Simulation summary

Formula & Symmetry & Functional & Formation energy [eV/atom] & experiment \\
\hline
C15 LaPt2 & Fd-3m & HSEsol & -1.2 & - \\
CsGdHgSe3 & Cmcm & GGA-PBE & -1.3 & - \\
alpha-strontium metasilicate & - & vdW-DF3-opt2 & -3.2 & formation enthalpy -1633.9 kJ/mol (298 K) \\
tetragonal Heusler Rh2FeSn & - & MACE-MPA-0 (a learned potential that was trained on PBE), at its own relaxed structure and not DFT's & -0.3 & - \\